perovskite SrTiO3 with 3 Ba for Sr in 4 formula units, lowest arrangement found, (001) film at -2% biaxial strain, space group P4mm, pseudocubic axes a ≤ b
functional: DFT (LDA)
remark: the same calculation in PBEsol on the r2SCAN+rVV10 structure missed its lab check; for one orientation of the dopants
optical permittivity along a: 6.41
optical permittivity along b: 6.41
optical permittivity along c: 5.67